Simulation summary

crystal & case & functional & remark & result \\
\hline
bare (100) face of TiN & reaction AlMe3 → C3H8Al* + H* (by C-H scission, on the surface's metal atoms; AlMe3 = trimethylaluminium), 1.16 nm² slab cell, gas phase at 10 Pa & transition-state theory on optB88-vdW//r2SCAN+rVV10 & r2SCAN+rVV10 missed its lab check on sticking probabilities; assumes that the H is carried off & log10(r$_{net}$ / s⁻¹) per site at 150 °C, competing reactions neglected -8.0; log10(r$_{net}$ / s⁻¹) per site at 250 °C, competing reactions neglected -4.0; log10(r$_{net}$ / s⁻¹) per site at 350 °C, competing reactions neglected -1.9; log10(r$_{net}$ / s⁻¹) per site at 450 °C, competing reactions neglected -1.8 \\
amorphous SiO$_2$ surface with an OH density of 4.1 nm⁻² & reaction O-H* + Ru(dmbd)(CO)3 → O-Ru(CO)3(dmbd·H)* (Ru(dmbd)(CO)3 = tricarbonyl(2,3-dimethylbutadiene)ruthenium) at a full inhibitor layer of trimethoxy(propyl)silane (bound by Si(nPr)(OMe)3 + H* → SiC5H13O2* + CH4O; 2.8 per nm²), 1.45 nm² slab cell, gas phase at 10 Pa & transition-state theory on ωB97M-V//r2SCAN+rVV10 & not checked against measurements; from a constrained structure, not a true saddle; one patch of a glass that a learned potential made; the final products' energy is unknown; the slab has a lower form; with estimated vibrations & log10(r$_{net}$ / s⁻¹) per site at 150 °C, competing reactions neglected -59.3; log10(r$_{net}$ / s⁻¹) per site at 250 °C, competing reactions neglected -48.6; log10(r$_{net}$ / s⁻¹) per site at 350 °C, competing reactions neglected -41.4 \\
Si(100) (2×1) reconstructed surface with every dimer atom capped by one H & reaction Si-H* + Hf(NEtMe)4 → Si-Hf(NEtMe)3* + HNEtMe (Hf(NEtMe)4 = tetrakis(ethylmethylamido)hafnium), 1.18 nm² slab cell, gas phase at 10 Pa & transition-state theory on optB88-vdW//r2SCAN+rVV10 & r2SCAN+rVV10 missed its lab check on sticking probabilities; crowded by its periodic images & log10(r$_{net}$ / s⁻¹) per site at 150 °C, competing reactions neglected -0.3; log10(r$_{net}$ / s⁻¹) per site at 250 °C, competing reactions neglected -1.1; log10(r$_{net}$ / s⁻¹) per site at 350 °C, competing reactions neglected -1.7; log10(r$_{net}$ / s⁻¹) per site at 450 °C, competing reactions neglected -2.1 \\
bare Cu(111) & reaction Hf(NMe2)4 → Hf(NMe2)3* + NMe2* (Hf(NMe2)4 = tetrakis(dimethylamido)hafnium) at a full inhibitor layer of trichloro(propyl)silane (bound by Si(nPr)Cl3 → SiC3H7Cl2* + Cl*; 2.0 per nm²), 1.48 nm² cell, gas at 10 Pa & transition-state theory on optB88-vdW//r2SCAN+rVV10 & not checked against measurements; the inhibitors move aside, over an unknown barrier; the product can fall back, so it assumes a further step that takes 1 s; with estimated vibrations & log10(r$_{net}$ / s⁻¹) per site at 150 °C, competing reactions neglected -9.3; log10(r$_{net}$ / s⁻¹) per site at 250 °C, competing reactions neglected -11.0; log10(r$_{net}$ / s⁻¹) per site at 350 °C, competing reactions neglected -12.2 \\
bare Mo(110) & reaction InCp → C5H4In* + H* (by C-H scission; InCp = (cyclopentadienyl)indium), 1.12 nm² cell, gas at 10 Pa & transition-state theory on optB88-vdW//r2SCAN+rVV10 & r2SCAN+rVV10 missed its lab check on sticking probabilities; a higher saddle may lie on the way; the adsorbed molecule has a nearly broken bond; with estimated vibrations & log10(r$_{net}$ / s⁻¹) per site at 150 °C, competing reactions neglected 4.3; log10(r$_{net}$ / s⁻¹) per site at 250 °C, competing reactions neglected 4.2; log10(r$_{net}$ / s⁻¹) per site at 350 °C, competing reactions neglected 4.2; log10(r$_{net}$ / s⁻¹) per site at 450 °C, competing reactions neglected 4.2 \\
bare Ru(0001) slab & reaction AlMe2(OiPr) → AlMe(OiPr)* + Me* (AlMe2(OiPr) = isopropoxodimethylaluminium), 1.01 nm² slab cell, gas phase at 10 Pa & transition-state theory on optB88-vdW//r2SCAN+rVV10 & r2SCAN+rVV10 missed its lab check on sticking probabilities; an upper limit; no saddle was found & log10(r$_{net}$ / s⁻¹) per site at 150 °C, competing reactions neglected 4.4; log10(r$_{net}$ / s⁻¹) per site at 250 °C, competing reactions neglected 4.3; log10(r$_{net}$ / s⁻¹) per site at 350 °C, competing reactions neglected 4.3; log10(r$_{net}$ / s⁻¹) per site at 450 °C, competing reactions neglected 2.8 \\
amorphous HfO$_2$ surface with an OH density of 6.7 nm⁻² & reaction O-[C3H7Cl2Si]* + HfCp(NMe2)3 → O-Hf(C5H5)(NMe2)2* + [C3H7Cl2Si]NMe2* (HfCp(NMe2)3 = (cyclopentadienyl)tris(dimethylamido)hafnium) at a full inhibitor layer of trichloro(propyl)silane (bound by Si(nPr)Cl3 + H* → SiC3H7Cl2* + HCl; 2.5 per nm²), less one molecule per cell,, 1.19 nm² slab cell, gas phase at 10 Pa & transition-state theory on HSE06-D3(BJ)//r2SCAN+rVV10 & not checked against measurements; one patch of a glass that a learned potential made; other bonds change too; with estimated vibrations & log10(r$_{net}$ / s⁻¹) per site at 150 °C, competing reactions neglected -19.5; log10(r$_{net}$ / s⁻¹) per site at 250 °C, competing reactions neglected -17.2; log10(r$_{net}$ / s⁻¹) per site at 350 °C, competing reactions neglected -15.5 \\
bare W(110) slab & reaction Mo(cht)(CO)3 → Mo(cht)(CO)2* + CO* (Mo(cht)(CO)3 = tricarbonyl(cycloheptatriene)molybdenum) at a full inhibitor layer of acetic acid (bound by AcOH → C2H3O2* + ½ H2; 7.4 per nm²), less one molecule per cell,, 1.48 nm² slab cell, gas phase at 10 Pa & transition-state theory on rev-vdW-DF2//r2SCAN+rVV10 & not checked against measurements; a lower path may exist; an unconfirmed saddle; with estimated vibrations & log10(r$_{net}$ / s⁻¹) per site at 150 °C, competing reactions neglected -22.3; log10(r$_{net}$ / s⁻¹) per site at 250 °C, competing reactions neglected -18.9; log10(r$_{net}$ / s⁻¹) per site at 350 °C, competing reactions neglected -16.6 \\
amorphous Si3N4 with 4.3 NH2 and 4.3 NH per nm² & reaction N-H* + Ru(EtCp)2 → N-Ru(EtCp)* + EtCpH (Ru(EtCp)2 = bis(ethylcyclopentadienyl)ruthenium) at a full inhibitor layer of acetic acid (bound by AcOH + NH2* → C2H3O2* + NH3; 4.3 per nm²), less one molecule per cell,, 1.16 nm² cell, gas at 10 Pa & transition-state theory on HSE06-D3(BJ)//r2SCAN+rVV10 & not checked against measurements; a spectator ligand has slipped on or left its metal; an unconfirmed saddle; its edge-sharing tetrahedra may be unusually reactive; one patch of a glass that a learned potential made; the separated products may be too high; the slab has a lower form; with estimated vibrations & log10(r$_{net}$ / s⁻¹) per site at 150 °C, competing reactions neglected -30.5; log10(r$_{net}$ / s⁻¹) per site at 250 °C, competing reactions neglected -24.9; log10(r$_{net}$ / s⁻¹) per site at 350 °C, competing reactions neglected -21.2 \\
amorphous Al$_2$O$_3$ surface with an OH density of 7.2 nm⁻² & reaction triazole → C2H2N3* + H* (by N-H scission; triazole = 1,2,4-triazole), 1.11 nm² slab cell, gas phase at 10 Pa & transition-state theory on ωB97M-V//r2SCAN+rVV10 & r2SCAN+rVV10 missed its lab check on sticking probabilities; includes a surface proton's move; one patch of a glass that a learned potential made; other bonds change too; the product can fall back, so it assumes a further step that takes 1 s; the slab has a lower form; with estimated vibrations & log10(r$_{net}$ / s⁻¹) per site at 150 °C, competing reactions neglected -6.5; log10(r$_{net}$ / s⁻¹) per site at 250 °C, competing reactions neglected -5.5; log10(r$_{net}$ / s⁻¹) per site at 350 °C, competing reactions neglected -6.4; log10(r$_{net}$ / s⁻¹) per site at 450 °C, competing reactions neglected -7.5 \\
dimerized (100) face of Si$_{0.5}$Ge$_{0.5}$ (2×1 reconstruction, every dimer atom singly Cl-terminated) & reaction Cl* + B2H6 → H* + B2H5Cl, 1.22 nm² slab cell, gas phase at 10 Pa & transition-state theory on optB88-vdW//r2SCAN+rVV10 & r2SCAN+rVV10 missed its lab check on sticking probabilities; a lower path may exist; one random arrangement of the alloy & log10(r$_{net}$ / s⁻¹) per site at 150 °C, competing reactions neglected -16.2; log10(r$_{net}$ / s⁻¹) per site at 250 °C, competing reactions neglected -12.8; log10(r$_{net}$ / s⁻¹) per site at 350 °C, competing reactions neglected -10.5; log10(r$_{net}$ / s⁻¹) per site at 450 °C, competing reactions neglected -8.8 \\
amorphous Ta$_2$O$_5$ surface with an OH density of 4.7 nm⁻² & reaction [C4H9O3P]H* + Hf(NMe2)4 → [C4H9O3P]Hf(NMe2)3* + HNMe2 (Hf(NMe2)4 = tetrakis(dimethylamido)hafnium) at a full inhibitor layer of butylphosphonic acid (bound by BuPO3H2 + OH* → PC4H10O3* + H2O; 4.7 per nm²), 1.27 nm² slab cell, gas phase at 10 Pa & transition-state theory on ωB97M-V//r2SCAN+rVV10 & not checked against measurements; an unconfirmed saddle; one patch of a glass that a learned potential made; the separated products may be too high; the slab has a lower form; with estimated vibrations & log10(r$_{net}$ / s⁻¹) per site at 150 °C, competing reactions neglected -6.8; log10(r$_{net}$ / s⁻¹) per site at 250 °C, competing reactions neglected -6.3; log10(r$_{net}$ / s⁻¹) per site at 350 °C, competing reactions neglected -6.0 \\